Calculated properties

Compound	Space group	Case	Method	net magnetic moment μ [μ_B/atom]
cubic MgMnRhPt (110)	F-43m	4.3 Å slab	TASK	1.1